Computed values

We ran r2SCAN on RuRhO₄ (space group #109) and found that its DOS(EF) is 0.41 per eV per atom.